[HSE06] Ca6SnO8(100) surface [Fm-3m], top layer Ca2SnO4, then O, from the bulk band edges: EA = 1.0 eV
[HSE06] BaBiSbO6 [P-31c], Sb vacancy (V_Sb): (3+/2+) defect level above the top of the valence band = 0.97 eV, (3+/2+) defect level below the bottom of the conduction band = 2.39 eV, (2+/+) defect level above the top of the valence band = 1.38 eV, (2+/+) defect level below the bottom of the conduction band = 1.98 eV, (+/0) defect level above the top of the valence band = 2.22 eV, (+/0) defect level below the bottom of the conduction band = 1.14 eV
[r2SCAN] Y3Ir2PdSn3 [P-62m], (11-21) surface, ending in Pd over Sn and, on the other side, ending in 2 Ir over 2 Y: mean E_surf = 1.14 J/m2, average of the principal surface stresses (mean of both faces, tension positive) = 1.4 N/m
[r2SCAN] fct CoPt, Nb in dilute solid solution (remark: it replaces Co): dissolution enthalpy under solute-saturated conditions = 0.67 eV, volume change = 6.9 Å³ per solute atom, impurity moment μ_imp = -0.2 Bohr magnetons
[r2SCAN with HSE06 band edges] Ca2ZnN2 [I4/mmm], Li substitutional on Ca (Li_Ca): (0/-) defect level above the top of the valence band = 0.07 eV, (0/-) defect level below the bottom of the conduction band = 1.57 eV
[r2SCAN] Zn0.743Pb0.257Se [F-43m], random alloy (remark: The cell didn't keep the structure that is given, since its atoms moved up to 1.6 Å from their sites and it was strained by 9%, so its values are those of a distorted form): ΔE_f = -0.7 eV per atom
[r2SCAN with HSE06 band edges] MgSiAsP [I212121], interstitial H, in the growth that favours it most: energy of defect formation with the Fermi level at the gap centre = 1.38 eV
[r2SCAN] tetragonal Sr2FeMoO6(101) surface [I4/m], top layer Fe, then O: electron work function = 3.4 eV
[r2SCAN] SrPt2Al2(001) surface [I4/mmm], top layer half a plane of Sr, then Pt: electron work function = 2.2 eV
[DD-RSH-CAM] Bi3ScO6 [R-3], H interstitial (H_i): (+/-) defect level above the top of the valence band = 3.17 eV, (+/-) defect level below the bottom of the conduction band = 0.89 eV
[HSE06] Mg3MoN4 [Pmn2_1], Al substitutional on Mg (Al_Mg), 4b site (0.25, 0.33, 0.5) (remark: further charges may be stable): (+/0) defect level above the top of the valence band = 3.62 eV, (+/0) defect level below the bottom of the conduction band = 0.63 eV
[r2SCAN] zinc-blende InP [F-43m], B diffusing interstitially, +3 charge state (remark: The lowest form's or the saddle's largest moves, in the smaller cell and then in HSE06, add up to over 0.8 Å, so HSE06's value is less sure): energy barrier for three-dimensional migration = 1.16 eV
[r2SCAN] Cu4TiSe4(101) surface [I-42m], top layer half a plane of Cu, then Se, Cu, Se and CuTi, from the bulk band edges: EA = 3.5 eV
[r2SCAN] BaBi2O5(100) surface [Cmcm], top layer BaBi2O5, then BaBi2O5: isotropic surface stress f (tensile positive) = 0.9 N/m
[HSE06] Ba3Si2B6O16 [P-1], (121) surface, ending in O over O and SiB2O5, from the bulk band edges: EA = 0.2 eV
[HSE06] Si2ON2 [Cmc2_1], Zn substitutional on Si (Zn_Si): zero-phonon line for electron capture in charge state -1 = 4.67 eV, Franck–Condon shift for electron capture at charge -1 = 1.00 eV, avg. phonon energy (e⁻ capture at q = -1) = 98 meV, lower bound on the HR factor for electron capture at charge -1 = 10.2, classical electron capture barrier for charge state -1 = 3.36 eV, PL peak position for radiative electron capture by the -1 charge state = 3.67 eV